BaLa8Ir4 (P-1), neutral La interstitial, 26-atom cell by HSE => density of states within about 0.4 eV of the Fermi energy 0.789 states/eV per atom
Ga4ZnBa2Ge3 (P-4m2) by MS-PBEl => density of states within about 0.4 eV of the Fermi energy 0.301 states/eV per atom
NbMo2VSe8 (P-6m2), P replacing Se (P_Se) (site 4 of 4), 1 in 24 by rVV10 (remark: doubtful) => density of states within about 0.4 eV of the Fermi energy 0.358 states/eV per atom, spin polarisation in the vicinity of the Fermi level -12.19 %, total magnetization of the cell 2.794 μB
La8Ir3Te4Se (R-3m), neutral La vacancy (next to 3 Ir and 3 Te), 32-atom cell by GGA-PBEsol => density of states within about 0.4 eV of the Fermi energy 0.640 states/eV per atom
In6La5Sr (Immm) by r²SCAN+SOC => density of states within about 0.4 eV of the Fermi energy 0.649 states/eV per atom
Cu3CaSe3 (R-3), Sc replacing Ca (Sc_Ca), 1 in 4 by DFT-LDA => density of states within about 0.4 eV of the Fermi energy 0.536 states/eV per atom
cubic perovskite BaNbO3 (Pm-3m) by r²SCAN+SOC => density of states within about 0.4 eV of the Fermi energy 0.252 states/eV per atom
GaCu2LaGe (P4/nmm) by GGA-PBEsol => density of states within about 0.4 eV of the Fermi energy 0.433 states/eV per atom
BiPd4La2Sb3 (P-4m2) by r²SCAN => density of states within about 0.4 eV of the Fermi energy 0.408 states/eV per atom
InNiRuZr (F-43m), Hf replacing Zr (Hf_Zr), 1 in 8 by TM => density of states within about 0.4 eV of the Fermi energy 0.671 states/eV per atom
PtPu (Cmcm), neutral Pu-on-Pt antisite (Pu_Pt), 24-atom cell by GGA-PBEsol => density of states within about 0.4 eV of the Fermi energy 3.259 states/eV per atom, spin polarisation in the vicinity of the Fermi level 82.48 %, total magnetization of the cell 71.35 μB, max. atomic spin moment ms 5.212 μB
In2Pd7Sr3 (C2/m) by HISS => density of states within about 0.4 eV of the Fermi energy 0.337 states/eV per atom